Simulation summary

[r2SCAN+rVV10] individual chlorine adatom on the surface of monolayer 1T-HfS₂: distance to the nearest S atom (at its lowest site) = 2.33 Å, height above the clean surface's outermost atom (at its lowest site) = 2.26 Å, Bader charge (at its lowest site) = -0.28 e, magnitude of its Hirshfeld spin moment (at its lowest site) = 0.43 μB
[r2SCAN with HSE06 band edges] Al₃InP₄ (P-43m), Cl interstitial (Clᵢ), chemically ordered alloy, growth conditions giving the lowest formation energy, Δμ(Cl) = -1.88 eV with respect to elemental Cl (remark: a lower state may be missing; not checked against measurements): formation energy with Fermi level at valence band top (charge +2) = 2.93 eV, formation energy with Fermi level at valence band top (charge +1) = 2.46 eV, formation energy with Fermi level at valence band top (charge -1) = 5.27 eV, formation energy with Fermi level in mid gap = 3.66 eV
[RPBE on r2SCAN geometries] TiB₂ (P6/mmm), substitutional Fe on the Ti site (FeTi) (remark: not checked against measurements; may not be converged with the cell's size): solution energy (against bulk Fe and bulk Ti) = 3.50 eV
[r2SCAN] amorphous indium-gallium oxide (2:1 In:Ga), In atom (bonded to 6 O; to 7 O without the defect; 2.64 Å from the defect) at an O vacancy holding one H (charge +1; as H on metal; the missing O was bonded to 4 In; nearest metals In at 2.0 Å, In at 2.2 Å, In at 2.3 Å, In at 2.6 Å and In at 3.6 Å) (remark: such values missed their lab check, which had only other elements; a learned potential made the glass): quadrupole coupling C_Q of ¹¹⁵In = -237 MHz, field-gradient asymmetry η = 0.69
[harmonic transition-state theory on rev-vdW-DF2] surface reaction Ir(CH₂CHCH₂)(CO)₃_ads → Ir(CH₂CCH₂)(CO)₃_ads + H_ads on Ir(211) with 7.7 × 10¹⁴ cm⁻² of preadsorbed O, surface cell area 1.82 nm² (remark: this method missed its lab check on clean surfaces' barriers; an adsorbed state may be short-lived; it may split as it lands; the barrier may be too high, as the path starts above the reactants' lowest state; may be too fast, as any rise to the separated fragments isn't counted): log10 of the forward rate constant in s⁻¹ (200 °C) = 5.5, log10 of the forward rate constant in s⁻¹ (300 °C) = 6.8, log10 of the forward rate constant in s⁻¹ (400 °C) = 7.7
[rev-vdW-DF2] Si₂Cl₆* → 2 SiCl₃* on Si-terminated NiSi₂(111) with 7.8 nm⁻² of preadsorbed Cl, surface cell area 1.15 nm² (remark: this method missed its lab check on clean surfaces' barriers; only an estimate, as no saddle converged; the clean surface's value is doubtful; it binds differently on the clean surface): energy of the transition state less that on the clean surface, both relative to the gas = 2.11 eV
[HSE06 on r2SCAN geometries] rearranged amorphous Al₂O₃ with OH, then modified by replacing OH with Cl (5.4 per nm²), recoil ejection of AlCl2 from the surface, whole AlCl₂ group kicked along the outward surface normal, 2 Al–O bonds to the surface, group's Al atom 1.77 Å below the topmost atom, 1.11 nm² cell, 0 K (remark: not checked against measurements; a learned potential made the glass): frozen-atom removal energy (to take neutral AlCl2 far away with every atom frozen) = 7.95 eV
[HSE06] oxygen vacancy (V_O) close to the interface between amorphous La₂O₃ and amorphous SiO₂, interface 2, depth 4.6 Å into a-SiO₂, 2 silicon neighbors (remark: one site in one model; this method missed its lab check): effective correlation energy U (charge -1) = -0.24 eV